Calculated properties

According to r2SCAN meta-GGA, LiZrPdIn [P4/nmm] has an energy of formation of -0.45 eV/atom.

According to vdW-DF-cx, monoclinic Cd3Ag2Au4 [C2/m] has an energy of formation of -0.10 eV/atom.

According to DFT (PBEsol), orthorhombic PbGe4Se5 [Immm] has an energy of formation of -0.27 eV/atom.

At the PET-OMat-S (machine-learned potential) level, trigonal Ni2RuTiSi5 [P3m1] shows an energy of formation of -0.43 eV/atom.

According to r2SCAN meta-GGA, tetragonal In2Cu9Ge [I4/mmm] (I4/mmm ordering, 56% unlike pairs) has an energy of formation of 0.03 eV/atom.

At the HSE06 hybrid DFT level, trigonal Hf3S2Te4 [P3m1] (remark: doubtful: it includes the strain energy of another functional's geometry) shows an energy of formation of -1.22 eV/atom.

At the PET-OMat-S (machine-learned potential) level, orthorhombic Sn3CoAgAu7 [Imm2] shows an energy of formation of 0.00 eV/atom.

At the RPA@r2SCAN level, orthorhombic RhAsS [Pmn2_1] shows an energy of formation of -0.73 eV/atom.

According to PET-OMat-S (machine-learned potential), CrB3 [R-3m] has an energy of formation of -0.26 eV/atom.

According to DFT (PBEsol), tetragonal CoW6Ta [P4/mmm] has an energy of formation of 0.11 eV/atom.

At the DFT (PBEsol) level, orthorhombic MgCa4Te4S [Immm] shows an energy of formation of -1.55 eV/atom.

At the PET-OMAD-S (machine-learned potential) level, tetragonal CuLi3Ir8Ge4 [I4/mmm] shows an energy of formation of -0.18 eV/atom.